Calculated properties

amorphous Al2O3 with 7.2×10¹⁴ OH/cm², reaction O-[C4H12NSi]* + HfCl4 → O-HfCl3* + [C4H12NSi]Cl at a full inhibitor layer of bis(dimethylamino)dimethylsilane (bound by SiMe2(NMe2)2 + H* → SiC4H12N* + C2H7N; 1.8 per nm²), 1.11 nm² cell
functional: rev-vdW-DF2//r2SCAN+rVV10
remark: not checked against measurements; one patch of a glass that a learned potential made; the slab has a lower form
reaction energy to the adsorbed products, relative to the separated reactants: -0.12 eV

4H-SiC, H–vacancy complex (H_i–V_Si), 4H polytype, charge -1, spin 1, on the hexagonal site of Si, about C3v symmetry
functional: HSE06 hybrid DFT
combined contribution of all carbon atoms to the net spin magnetisation: 1.89 electrons
combined contribution of all hydrogen atoms to the net spin magnetisation: 0.04 electrons
combined contribution of all silicon atoms to the net spin magnetisation: 0.08 electrons

isolated neutral Co–Se atom pair, lowest electronic state found, relative to the separate atoms
functional: scalar-relativistic LDA
remark: not checked against measurements
V(r = 0.25 Å): 9457.1 eV
V(r = 0.3 Å): 6206.6 eV
V(r = 0.35 Å): 4176.0 eV
V(r = 0.4 Å): 2826.9 eV
V(r = 0.45 Å): 1984.3 eV
V(r = 0.5 Å): 1441.6 eV

ZnTe in F-43m, Y dopant on a Zn site
functional: HSE06 hybrid DFT
r_min(Y–Zn), charge state q = -1: 2.81 Å
Y dopant offset from the lattice site at q = -1: 0.33 Å

bare Si(100), with buckled dimers (p(2×2)), C atom (in C4H10N; bonded to 3 H and C; one of 2 alike) of reacted SiH3(NEt2) (split into SiH3 (on Si) and C4H10N (on Si)), coverage 0.85 per nm²
functional: r2SCAN ΔSCF on r2SCAN+rVV10 geometries
remark: not checked against measurements; other products may be lower
core-level C 1s binding-energy shift (relative to C bonded to 3 H and C in gaseous SiH3(NEt2)): -0.86 eV
initial-state part of the C 1s shift (relative to C bonded to 3 H and C in gaseous SiH3(NEt2)): 0.61 eV
final-state (screening) part of the C 1s shift (relative to C bonded to 3 H and C in gaseous SiH3(NEt2)): -1.47 eV

single silicon adatom on the silicon/yttrium-terminated (001) face of CrB-structured YSi, ideal cut
functional: DFT (PBEsol)
remark: the same calculation in r2SCAN missed its lab check on pure metals' adatoms; this ideal face wouldn't be stable in equilibrium
hopping barrier along [100]: 1.88 eV
Em⊥, migration barrier perpendicular to the [100] direction: 1.88 eV

amorphous In-Ga oxide (In:Ga = 1:1), In atom (bonded to 6 O; to 5 O without the defect; 3.82 Å from the defect) at interstitial H (charge -1; as H on metal; nearest metals In at 1.9 Å, In at 2.0 Å, Ga at 2.6 Å, In at 2.9 Å and Ga at 3.4 Å)
functional: LAK on r2SCAN geometries
remark: such values missed their lab check, which had only other elements; a learned potential made the glass; usually not the lowest form at this charge; includes a lasting rearrangement of the glass
C_Q (e²qQ/h) of ¹¹⁵In: -291 MHz

amorphous In-Ga oxide (In:Ga = 2:1), O atom (bonded to 2 In and 1 Ga; 2.49 Å from the defect) at interstitial H (charge +1; as a hydroxyl; nearest metals Ga at 2.4 Å, In at 2.7 Å, Ga at 2.8 Å, Ga at 3.0 Å and In at 3.2 Å)
functional: r2SCAN meta-GGA
remark: not checked against measurements; a learned potential made the glass; without the cell's charged background, about 0.2 eV higher per unit of positive charge; with the core hole its sign may differ
O 1s BE shift (initial state only) vs. mean O BE of the defect-free film: 0.36 eV
O 1s binding energy shift in the initial-state approximation, relative to the same atom without the defect: 0.05 eV

CaMgSi2O6 with an amorphous structure, reaction Si-O + H2O → Si-OH + H-O of one molecule with one Si-O bond, at one 1.7 Å bond picked for a low transition state, with the attacked Si bonded to 5 O, and the leaving O to 2 Si at an angle of 126° to the bond
functional: PBE0-D3(BJ) on r2SCAN+rVV10 geometries
remark: a learned potential made the glass
calculated zone-centre energy gap of the cell prior to the molecule's arrival: 6.59 eV
calculated Γ-point electronic gap of the cell in the initial state (molecule in place, not yet reacted): 6.66 eV
calculated transition-state band gap at Γ: 6.58 eV
calculated Γ-point band gap of the product supercell: 6.72 eV

AlCu in C2/m, (100)-oriented surface, outer planes as cut: AlCu/Cu/Al/Al at depths of 0.0/1.1/1.2/1.5 Å, axes: 12.1 × 4.1 × 6.9 Å
functional: r2SCAN+rVV10//rev-vdW-DF2
remark: not checked against measurements
work function Φ: 4.40 eV

amorphous SiO2 with 4.1×10¹⁴ OH/cm², reaction O-[C3H9Si]* + HfCp(NMe2)3 → O-Hf(C5H5)(NMe2)2* + [C3H9Si]NMe2 (HfCp(NMe2)3 = (cyclopentadienyl)tris(dimethylamido)hafnium) at a full inhibitor layer of (dimethylamino)trimethylsilane (bound by SiMe3(NMe2) + H* → SiC3H9* + C2H7N; 2.8 per nm²), 1.45 nm² cell
functional: r2SCAN+rVV10
remark: an unconfirmed saddle; one patch of a glass that a learned potential made; the slab has a lower form
transition-state Si–N distance (reacting atoms): 2.30 Å
transition-state Hf–O distance (reacting atoms): 3.73 Å
transition-state Si–O distance (reacting atoms): 1.77 Å
transition-state Hf–N distance (reacting atoms): 2.20 Å

gas-phase reaction Cu(nacnac)(C2H4) → Cu(nacnac) + C2H4, nacnac: N,N'-dimethyl-2,4-pentanediiminato
functional: a collision-limit estimate on CCSD(T)//PBE0-D3(BJ)
remark: not checked against measurements
upper bound on log10(k∞/s⁻¹) at 200 °C: 3.5
upper bound on log10(k∞/s⁻¹) at 300 °C: 6.1
upper bound on log10(k∞/s⁻¹) at 400 °C: 7.9

CH adsorbate on PtSi(011) with Si termination, indexed with axes b < a < c
functional: optB88-vdW//rev-vdW-DF2
remark: the same calculation in rev-vdW-DF2 missed its lab check; the surface itself rearranges
formation energy ΔEf with respect to gaseous CH4 and H2: 2.01 eV

gas-phase reaction Ba(NEtMe)2 → Ba(NHMe)(NEtMe) + C2H4
functional: r2SCAN-D4//PBE0-D3(BJ)
remark: not checked against measurements
reaction enthalpy at 298 K: 88.6 kJ/mol

a-InZnO (In:Zn = 5:1), O atom (neighbours Zn at 2.02 Å (which has 4 O), In at 2.21 Å (6 O), In at 2.22 Å (6 O), In at 2.22 Å (6 O); 2.7 Å from the defect) at an O vacancy holding two H (charge +1; as two H on metals; the missing O was bonded to 3 In; nearest metals In at 2.1 Å, In at 2.1 Å, In at 2.2 Å, Zn at 3.3 Å and Zn at 3.4 Å)
functional: HSE06 on r2SCAN geometries
remark: a learned potential made the glass; the structure isn't a minimum in HSE06; this form is never the stable one in HSE06
s-like net spin within the atom's PAW radius: 0.003 electrons
atomic p spin population (PAW sphere): 0.074 electrons

near-interfacial V_O defect containing 2 added H atoms, a-HfO2 on a-In2O3, 0.6 Å into the amorphous In2O3 from interface 1
functional: TASK
remark: one site in one model; shallow levels aren't counted; the passivant doesn't stay bonded at the defect; includes a wider rearrangement of the stack
stable charge state q for any EF in the a-In2O3 gap: 4 e

breakdown of Al(CH2CHCH2)(C2H5)2 already adsorbed on Al/Rh-terminated RhAl(110) into Al(C2H5)2* and CH2CHCH2*
functional: RPBE//rev-vdW-DF2
remark: this method puts whole depositions too far uphill
ΔEr (each adsorbed species calculated separately): -0.54 eV

InGaZnO4 (amorphous, quench rate = 270 K/ps), Ga atom (with a share of the trapped electrons; neighbours O at 1.85, 1.92 and 1.96 Å; nearest metal In at 2.76 Å; 1.69 Å from the defect) at an O vacancy (charge 0; the missing O was bonded to 1 In, 1 Ga and 2 Zn; nearest metals Ga at 1.7 Å, In at 1.8 Å, Zn at 2.5 Å, Zn at 2.6 Å and Ga at 3.4 Å)
functional: r2SCAN ΔSCF
remark: not checked against measurements; a learned potential made the glass
Ga 2p chemical shift in binding energy, referenced to the average of all Ga sites in the defect-free film: -0.46 eV

hydroxylated m-ZrO2(-111) surface (4.5 bridging OH/nm²), reaction C4H9O2* + H2O → C4H10O2 + OH* at a full inhibitor layer of butanal (bound by butanal + H* → C4H9O*; 3.0 per nm²), 1.33 nm² cell
functional: rev-vdW-DF2//r2SCAN+rVV10
remark: r2SCAN+rVV10 missed its lab check on layers' densities and losses
reaction energy to the adsorbed products, relative to the separated reactants: -0.08 eV
ΔEr for non-interacting reactants going to non-interacting products: 1.28 eV
overall energy change from isolated reactants to isolated products (with annealing of the surface): 1.08 eV
energy cost of desorbing the volatile by-product: 1.36 eV

isolated neutral N–Cr atom pair, lowest electronic state found, head-on collision, by centre-of-mass energy
functional: scalar-relativistic PBE0
remark: not checked against measurements
minimum internuclear distance at a collision energy of 1000 eV: 0.350 Å
minimum internuclear distance at a collision energy of 3000 eV: 0.2165 Å

single Ti atom on freestanding monolayer 1H-WS2 with a V_W defect
functional: RPBE on r2SCAN+rVV10 geometries
remark: the same calculation in r2SCAN+rVV10 missed its lab check
binding energy at the global-minimum site with respect to the free atom, positive if bound: 11.35 eV
lowest-energy-site energy with respect to an adatom on the pristine monolayer: -9.81 eV

zinc-blende InP in F-43m, Sb dopant on an In site, charge +2
functional: HSE06 hybrid DFT
distance between Sb and its 4 nearest P neighbours: 2.52 Å
longitudinal force constant ΦL(Sb–P) for the 4 P atoms nearest to Sb: 6.3 eV/Å²

an isolated pair of neutral Cu and Y atoms, lowest electronic state found, relative to the separate atoms
functional: scalar-relativistic r2SCAN
remark: not checked against measurements
V(r = 0.6 Å): 1011.0 eV
V(r = 0.7 Å): 550.9 eV
V(r = 0.8 Å): 311.0 eV
V(r = 0.9 Å): 184.2 eV
V(r = 1 Å): 113.1 eV
V(r = 1.1 Å): 70.62 eV

the reactant complex of the gas-phase silylation TaBr5 + Si2H6 → Ta(SiH3)Br4 + SiH3Br, singlet
functional: r2SCAN-D4//ωB97X-D3(BJ)
remark: not checked against measurements
enthalpy minus the summed enthalpies of the isolated reactants, all at 298 K: -12.7 kJ/mol